Calculations on cubic TiPdAgIn (F-43m, no. 216) with GGA-PBEsol yield a density of states within about 0.2 eV of the Fermi level of 0.599 states/eV per atom and a mean Fermi velocity of 3.140 10⁵ m/s.